compound	space group	theory	energy above the convex hull [meV per atom]	energy of cohesion [eV per atom]	calculated density [g/cm³]	formation energy per atom including spin-orbit coupling [eV per atom]
K<sub>2</sub>SbClF<sub>6</sub>	P1	DFT (r2SCAN)	49	3.70	2.86	-2.616